Q: What does HISS give for an interstitial N atom (N_i) in monoclinic hafnium oxide in P2_1/c (net spin 0 μB at charge +1 and 1 μB at charge 0, in a metastable form at charge +1) (remark: a lower electronic state was found; such values missed their lab check)?
A: The vertical photoionization energy (electron release from charge 0) is 6.06 eV.